According to PET-OMAD-S+D3(BJ) (machine-learned potential), rhombohedral ordered InTe0.5Se0.5 in R3m, rhombohedral has an arithmetic mean of the Voigt and Reuss shear moduli of 15.38 GPa, a Hill Young's modulus EH of 40.00 GPa, an elastic stiffness c11 of 59.99 GPa, an elastic stiffness c12 of 23.34 GPa, an elastic stiffness c13 of 20.56 GPa and an elastic stiffness c33 of 52.46 GPa.

According to r2SCAN, SnWO5 in Pm (remark: doubtful) has a conduction-band effective mass of 0.67 m_e.

At the PBEsol level, tetragonal hafnium vanadium oxide HfVO4 in P-4m2, tetragonal shows a density of 8.165 g/cc, a unit cell dimension a of 3.442 Å, a lattice parameter c of 5.037 Å and an average nearest-neighbor distance at the 4-coordinate V site of 1.945 Å.

At the B3LYP level, monoclinic ordered YTa0.5Nb0.5O4 in C2, monoclinic shows a computed energy gap of 5.50 eV.

At the PBE level, HfZrTi2N4 in R3m (+1% biaxial strain in the (0001) plane) shows a lattice strain Δd/d0 of the (0001) planes of -0.755 %.

At the r²SCAN+D3(BJ) level, Mo3WS8 in Imm2 (-1% biaxial strain in the (010) plane) shows a computed energy gap of 1.05 eV.

At the r2SCAN level, Sc3C2Cl in P-3m1 shows a conduction-band effective mass of 0.47 m_e.

According to PBEsol, cubic CrTe2 (chromium ditelluride) in Pa-3, cubic (spins alternating (111) planes) has a cell volume per atom of 22.9 Å3/atom.

According to PBEsol, trigonal ordered Si0.75Sn0.25 in P3m1, trigonal (at 1.5 GPa) has a unit cell dimension a of 3.987 Å, a lattice parameter c of 19.88 Å, a density of 3.695 g/cc, a mean nearest-neighbour (NN) spacing of 2.401 Å and an average nearest-neighbor distance at the 4-coordinate Sn site of 2.529 Å.

At the PBEsol level, a sheet of Bi4Sb2Te9 (-1% biaxial strain in its plane) shows a computed smallest valence-to-conduction band gap at the same k-point of 1.101 eV.

At the PBE level, hexagonal rubidium copper selenide Rb5CuSe3 in P-62m, hexagonal (+1% biaxial strain in the (11-20) plane) (remark: without LO-TO splitting) shows an ω_max(Γ) of 168 cm^-1.

According to revTPSS, orthorhombic ordered AgI0.5Br0.5 in Imm2, orthorhombic (remark: doubtful: it includes the strain energy of another functional's geometry) has an energy per atom referenced to the P4/nmm atomic arrangement of -0.833 meV per atom.

According to vdW-DF2, trigonal ordered In0.5Sc0.5N in P3m1, trigonal has a conduction-band effective mass of 0.55 m_e.

At the PBEsol level, trigonal GeBi3InTe7 in P3m1, trigonal shows a computed smallest valence-to-conduction band gap at the same k-point of 0.498 eV.

According to r²SCAN+rVV10, trigonal Ge2Sc2Te5 in P-3m1, trigonal has a density of 5.653 g/cc, a mean nearest-neighbour (NN) spacing of 2.904 Å, a unit cell dimension a of 4.166 Å, a lattice parameter c of 17.06 Å and an average nearest-neighbor distance at the 3-coordinate Sc site of 2.835 Å.

According to r2SCAN, GaAlP2 in P3m1 has a static dielectric constant ε0 of 10.4.

According to r2SCAN, tetragonal sodium copper telluride NaCuTe in P4/nmm, tetragonal has a conduction-band effective mass of 0.14 m_e.

According to r2SCAN, a sheet of TlI (+0.5% biaxial strain in its plane) has an electron affinity (EA) of 2.30 eV.

According to SevenNet-0 (machine-learned potential), Bi2RuCoO6 in P4/mmm has a cell volume per atom of 12.2 Å3/atom.

At the PBE level, cubic PtSi (platinum monosilicide) in P213, cubic shows a density of states N(E) averaged over approximately EF ± 0.2 eV of 0.233 states/eV per atom.

According to SevenNet-0 (machine-learned potential), orthorhombic ordered PbTi0.5Hf0.5O3 in Pmm2, orthorhombic has a softest optical mode frequency at q = 0 (negative if unstable) of -40.48 cm^-1.

At the LDA level, rhombohedral Sn2Si2CGe3 in R3m, rhombohedral shows a density of states N(E) averaged over approximately EF ± 0.2 eV of 0.147 states/eV per atom.

At the PBE level, trigonal vanadium niobium nitride VNbN2 in P3m1, trigonal (on the lattice of TaNbN2) shows a computed energy gap of 0.00 eV.

According to PBE, tetragonal ordered NaCaAs0.5Sb0.5 in P4mm, tetragonal (remark: doubtful) has a conduction-band effective mass of 0.48 m_e.